DFT results

Compound	Space group	Theory	Result
La5CoBi2	Pbam	r2SCAN+rVV10	average Bader volume of La 27.6 Å3; average Bader volume of Co 28.3 Å3; average Bader volume of Bi 43.2 Å3
Ga2FeLa2Ge4	I4/mmm	DFT (r2SCAN)	average Bader volume of La 21.6 Å3; average Bader volume of Fe 14.1 Å3; average Bader volume of Ga 18.8 Å3; average Bader volume of Ge 21.6 Å3
PbGdAgS3	C2/m	DFT (r2SCAN)	average Bader volume of Ag 20.2 Å3; average Bader volume of Pb 24.2 Å3; average Bader volume of Gd 16.5 Å3; average Bader volume of S 26.6 Å3
Zn6RhMg12	R-3	DFT (r2SCAN)	average Bader volume of Mg 8.9 Å3; average Bader volume of Rh 34.7 Å3; average Bader volume of Zn 35.5 Å3
SrMg2Au2Ge2	R-3m	DFT (r2SCAN)	average Bader volume of Sr 20.2 Å3; average Bader volume of Mg 6.5 Å3; average Bader volume of Au 33.8 Å3; average Bader volume of Ge 26.1 Å3
Sr3TeSe2	P-3m1	r2SCAN+rVV10	average Bader volume of Sr 19.9 Å3; average Bader volume of Te 50.2 Å3; average Bader volume of Se 42.5 Å3
TaOF3	Cmcm	r2SCAN+rVV10	average Bader volume of Ta 8.9 Å3; average Bader volume of O 14.0 Å3; average Bader volume of F 13.6 Å3
AgSn4P6O24	P-1	DFT (r2SCAN)	average Bader volume of Ag 18.1 Å3; average Bader volume of Sn 9.4 Å3; average Bader volume of P 2.7 Å3; average Bader volume of O 15.7 Å3
AuNiS2	P6_3/mmc	DFT (r2SCAN)	average Bader volume of Ni 9.4 Å3; average Bader volume of Au 23.9 Å3; average Bader volume of S 18.5 Å3
TlPd5P	P4/mmm	DFT (r2SCAN)	average Bader volume of Pd 16.2 Å3; average Bader volume of Tl 17.6 Å3; average Bader volume of P 12.5 Å3
Y2CO	C2/c	DFT (r2SCAN)	average Bader volume of Y 13.6 Å3; average Bader volume of C 19.0 Å3; average Bader volume of O 14.9 Å3
LaLi3Te3	R-3	r2SCAN+rVV10	average Bader volume of Li 4.1 Å3; average Bader volume of La 23.5 Å3; average Bader volume of Te 56.2 Å3